Calculated properties

## ZrMoSi in Pnma
r2SCAN results
E$_p$,mid/E$_p$,max of the three principal plasma energies: 0.90
α$_{sol}$ (flat surface): 44 %
luminous transmittance in daylight (200 nm film): 0.00 %
−ε$_1$/ε$_2$ at 555 nm: 0.00
reflectance R at λ = 555 nm: 54 %
polarization contrast in reflectance at 555 nm: 2 points

## VTiGeC in P-3m1, trigonal
r2SCAN results
E$_p$,mid/E$_p$,max of the three principal plasma energies: 1
α$_{sol}$ (flat surface): 45 %
luminous transmittance in daylight (10 nm film): 27 %
−ε$_1$/ε$_2$ at 633 nm: 0.00
reflectance R at λ = 633 nm: 49 %
polarization contrast in reflectance at 633 nm: 6 points

## Co3Al2B2 in Cmmm
r2SCAN results
E$_p$,mid/E$_p$,max of the three principal plasma energies: 0.95
α$_{sol}$ (flat surface): 52 %
luminous transmittance in daylight (10 nm film): 33 %
−ε$_1$/ε$_2$ at 532 nm: 0.00
reflectance R at λ = 532 nm: 41 %
polarization contrast in reflectance at 532 nm: 7 points

## GaFeTa$_4$ in P4/mcc, tetragonal
r2SCAN results
E$_p$,mid/E$_p$,max of the three principal plasma energies: 0.88
α$_{sol}$ (flat surface): 43 %
luminous transmittance in daylight (10 nm film): 17.5 %
−ε$_1$/ε$_2$ at 555 nm: 0.00
reflectance R at λ = 555 nm: 55 %
polarization contrast in reflectance at 555 nm: 0 points

## Cu$_3$CoY$_4$ in Pmm2, orthorhombic
r2SCAN results
E$_p$,mid/E$_p$,max of the three principal plasma energies: 0.94
α$_{sol}$ (flat surface): 39 %
luminous transmittance in daylight (200 nm film): 0.00 %
−ε$_1$/ε$_2$ at 555 nm: 0.48
reflectance R at λ = 555 nm: 58 %
polarization contrast in reflectance at 555 nm: 14 points

## Ta4Ni2C in Fd-3m
r2SCAN results
E$_p$,mid/E$_p$,max of the three principal plasma energies: 1
α$_{sol}$ (flat surface): 46 %
luminous transmittance in daylight (10 nm film): 21 %
−ε$_1$/ε$_2$ at 633 nm: 0.00
reflectance R at λ = 633 nm: 52 %
polarization contrast in reflectance at 633 nm: 0 points

## PaSb$_2$ in P4/nmm, tetragonal
r2SCAN+rVV10 results
E$_p$,mid/E$_p$,max of the three principal plasma energies: 1
α$_{sol}$ (flat surface): 48 %
luminous transmittance in daylight (10 nm film): 19 %
−ε$_1$/ε$_2$ at 633 nm: 0.00
reflectance R at λ = 633 nm: 52 %
polarization contrast in reflectance at 633 nm: 3 points

## TiSb2 in I4/mcm
r2SCAN results
E$_p$,mid/E$_p$,max of the three principal plasma energies: 0.91
α$_{sol}$ (flat surface): 45 %
luminous transmittance in daylight (10 nm film): 16 %
−ε$_1$/ε$_2$ at 633 nm: 0.00
reflectance R at λ = 633 nm: 58 %
polarization contrast in reflectance at 633 nm: 9 points

## ZnCo$_2$Si in P4/mmm, tetragonal
r2SCAN results
E$_p$,mid/E$_p$,max of the three principal plasma energies: 0.94
α$_{sol}$ (flat surface): 46 %
luminous transmittance in daylight (200 nm film): 0.00 %
−ε$_1$/ε$_2$ at 555 nm: 0.12
reflectance R at λ = 555 nm: 52 %
polarization contrast in reflectance at 555 nm: 6 points

## NbPSe in Immm
r2SCAN results
E$_p$,mid/E$_p$,max of the three principal plasma energies: 0.93
α$_{sol}$ (flat surface): 53 %
luminous transmittance in daylight (200 nm film): 0.00 %
−ε$_1$/ε$_2$ at 555 nm: 0.00
reflectance R at λ = 555 nm: 47 %
polarization contrast in reflectance at 555 nm: 15 points

## Pt$_6$CaP$_2$ in Pa-3, cubic
r2SCAN results
E$_p$,mid/E$_p$,max of the three principal plasma energies: 1
α$_{sol}$ (flat surface): 45 %
luminous transmittance in daylight (10 nm film): 27 %
−ε$_1$/ε$_2$ at 532 nm: 0.00
reflectance R at λ = 532 nm: 48 %
polarization contrast in reflectance at 532 nm: 0 points

## MoZrN in P4/nmm, tetragonal
r2SCAN results
E$_p$,mid/E$_p$,max of the three principal plasma energies: 1
α$_{sol}$ (flat surface): 48 %
luminous transmittance in daylight (200 nm film): 0.00 %
−ε$_1$/ε$_2$ at 555 nm: 0.00
reflectance R at λ = 555 nm: 40 %
polarization contrast in reflectance at 555 nm: 4 points

## SnCu$_3$ in P6$_3$/mmc, hexagonal
r2SCAN results
E$_p$,mid/E$_p$,max of the three principal plasma energies: 1
α$_{sol}$ (flat surface): 30 %
luminous transmittance in daylight (200 nm film): 0.00 %
−ε$_1$/ε$_2$ at 555 nm: 0.40
reflectance R at λ = 555 nm: 64 %
polarization contrast in reflectance at 555 nm: 2 points

## Ni$_4$TaP$_2$ in P4$_2$/mnm, tetragonal
r2SCAN results
E$_p$,mid/E$_p$,max of the three principal plasma energies: 0.91
α$_{sol}$ (flat surface): 44 %
luminous transmittance in daylight (10 nm film): 30 %
−ε$_1$/ε$_2$ at 633 nm: 0.00
reflectance R at λ = 633 nm: 49 %
polarization contrast in reflectance at 633 nm: 6 points

## GaNiZr in P-62m, hexagonal
r2SCAN results
E$_p$,mid/E$_p$,max of the three principal plasma energies: 0.19
α$_{sol}$ (flat surface): 45 %
luminous transmittance in daylight (10 nm film): 16 %
−ε$_1$/ε$_2$ at 633 nm: 0.00
reflectance R at λ = 633 nm: 57 %
polarization contrast in reflectance at 633 nm: 9 points

## Hf3C2N in Immm
r2SCAN results
E$_p$,mid/E$_p$,max of the three principal plasma energies: 0.96
α$_{sol}$ (flat surface): 50 %
luminous transmittance in daylight (200 nm film): 0.00 %
−ε$_1$/ε$_2$ at 555 nm: 0.00
reflectance R at λ = 555 nm: 25 %
polarization contrast in reflectance at 555 nm: 3 points

## Fe5Co2 in R-3m
r2SCAN results
E$_p$,mid/E$_p$,max of the three principal plasma energies: 1
α$_{sol}$ (flat surface): 38 %
luminous transmittance in daylight (200 nm film): 0.00 %
−ε$_1$/ε$_2$ at 555 nm: 0.01
reflectance R at λ = 555 nm: 52 %
polarization contrast in reflectance at 555 nm: 1 points

## IrLa$_4$Se$_3$ in Cmmm, orthorhombic
r2SCAN+rVV10 results
E$_p$,mid/E$_p$,max of the three principal plasma energies: 1
α$_{sol}$ (flat surface): 65 %
luminous transmittance in daylight (10 nm film): 65 %
−ε$_1$/ε$_2$ at 633 nm: 0.00
reflectance R at λ = 633 nm: 21 %
polarization contrast in reflectance at 633 nm: 1 points

## Tm6Ni2Si in Immm
r2SCAN results
E$_p$,mid/E$_p$,max of the three principal plasma energies: 0.96
α$_{sol}$ (flat surface): 43 %
luminous transmittance in daylight (10 nm film): 27 %
−ε$_1$/ε$_2$ at 633 nm: 0.08
reflectance R at λ = 633 nm: 54 %
polarization contrast in reflectance at 633 nm: 12 points

## Nb$_3$As in P4$_2$/n, tetragonal
r2SCAN results
E$_p$,mid/E$_p$,max of the three principal plasma energies: 0.99
α$_{sol}$ (flat surface): 39 %
luminous transmittance in daylight (10 nm film): 17.8 %
−ε$_1$/ε$_2$ at 555 nm: 0.02
reflectance R at λ = 555 nm: 57 %
polarization contrast in reflectance at 555 nm: 4 points

## Fe3CoAl4 in I4/mmm
r2SCAN results
E$_p$,mid/E$_p$,max of the three principal plasma energies: 0.83
α$_{sol}$ (flat surface): 44 %
luminous transmittance in daylight (10 nm film): 31 %
−ε$_1$/ε$_2$ at 633 nm: 0.16
reflectance R at λ = 633 nm: 54 %
polarization contrast in reflectance at 633 nm: 4 points

## Ta$_6$O in C2/m, monoclinic
r2SCAN results
E$_p$,mid/E$_p$,max of the three principal plasma energies: 0.86
α$_{sol}$ (flat surface): 42 %
luminous transmittance in daylight (200 nm film): 0.00 %
−ε$_1$/ε$_2$ at 555 nm: 0.00
reflectance R at λ = 555 nm: 55 %
polarization contrast in reflectance at 555 nm: 4 points

## MoTa$_7$ in Cmmm, orthorhombic
r2SCAN+rVV10 results
E$_p$,mid/E$_p$,max of the three principal plasma energies: 0.97
α$_{sol}$ (flat surface): 34 %
luminous transmittance in daylight (10 nm film): 33 %
−ε$_1$/ε$_2$ at 1064 nm: 2.63
reflectance R at λ = 1064 nm: 90 %
polarization contrast in reflectance at 1064 nm: 2 points

## Pd$_2$MgSi in Fm-3m, cubic
r2SCAN results
E$_p$,mid/E$_p$,max of the three principal plasma energies: 1
α$_{sol}$ (flat surface): 30 %
luminous transmittance in daylight (10 nm film): 73 %
−ε$_1$/ε$_2$ at 633 nm: 2.03
reflectance R at λ = 633 nm: 72 %
polarization contrast in reflectance at 633 nm: 0 points

## L12 GaFe$_3$
r2SCAN results
E$_p$,mid/E$_p$,max of the three principal plasma energies: 1
α$_{sol}$ (flat surface): 35 %
luminous transmittance in daylight (10 nm film): 20 %
−ε$_1$/ε$_2$ at 250 nm: 0.111
reflectance R at λ = 250 nm: 38 %
polarization contrast in reflectance at 250 nm: 0 points

## SnY$_2$Sb in Cmcm, orthorhombic
r2SCAN+rVV10 results
E$_p$,mid/E$_p$,max of the three principal plasma energies: 0.63
α$_{sol}$ (flat surface): 56 %
luminous transmittance in daylight (10 nm film): 31 %
−ε$_1$/ε$_2$ at 633 nm: 0.00
reflectance R at λ = 633 nm: 42 %
polarization contrast in reflectance at 633 nm: 6 points

## In$_9$Ni$_2$K in P6/mmm, hexagonal
r2SCAN results
E$_p$,mid/E$_p$,max of the three principal plasma energies: 0.74
α$_{sol}$ (flat surface): 32 %
luminous transmittance in daylight (200 nm film): 0.00 %
−ε$_1$/ε$_2$ at 555 nm: 0.49
reflectance R at λ = 555 nm: 66 %
polarization contrast in reflectance at 555 nm: 13 points

## V$_5$C$_2$ in C2/c, monoclinic
r2SCAN results
E$_p$,mid/E$_p$,max of the three principal plasma energies: 0.73
α$_{sol}$ (flat surface): 40 %
luminous transmittance in daylight (10 nm film): 17 %
−ε$_1$/ε$_2$ at 633 nm: 0.00
reflectance R at λ = 633 nm: 57 %
polarization contrast in reflectance at 633 nm: 3 points

## CaCu5-type Ni$_5$La
r2SCAN results
E$_p$,mid/E$_p$,max of the three principal plasma energies: 0.82
α$_{sol}$ (flat surface): 37 %
luminous transmittance in daylight (10 nm film): 20 %
−ε$_1$/ε$_2$ at 633 nm: 0.28
reflectance R at λ = 633 nm: 64 %
polarization contrast in reflectance at 633 nm: 4 points

## WC-type VN
r2SCAN results
E$_p$,mid/E$_p$,max of the three principal plasma energies: 1
α$_{sol}$ (flat surface): 51 %
luminous transmittance in daylight (10 nm film): 18 %
−ε$_1$/ε$_2$ at 532 nm: 0.00
reflectance R at λ = 532 nm: 52 %
polarization contrast in reflectance at 532 nm: 9 points

## AlHf$_3$C$_2$ MAX phase
r2SCAN results
E$_p$,mid/E$_p$,max of the three principal plasma energies: 1
α$_{sol}$ (flat surface): 49 %
luminous transmittance in daylight (10 nm film): 28 %
−ε$_1$/ε$_2$ at 633 nm: 0.00
reflectance R at λ = 633 nm: 46 %
polarization contrast in reflectance at 633 nm: 11 points

## Pt$_2$Pd$_5$ in C2/m, monoclinic
r2SCAN+rVV10 results
E$_p$,mid/E$_p$,max of the three principal plasma energies: 0.99
α$_{sol}$ (flat surface): 22 %
luminous transmittance in daylight (10 nm film): 20 %
−ε$_1$/ε$_2$ at 1064 nm: 1.02
reflectance R at λ = 1064 nm: 83 %
polarization contrast in reflectance at 1064 nm: 0 points